## Mg4AgIn2 (Cmmm)
r²SCAN results
ε1 at 633 nm: -18
dielectric loss factor ε″ at 633 nm wavelength: 22

## KAuThSe3 (Cmcm)
r2SCAN+rVV10 shifted to the HSE06 gap results
RI at 589 nm (along a): 2.89
b-axis refractive index at 589 nm: 2.63
refractive index along the c axis at 589 nm: 2.87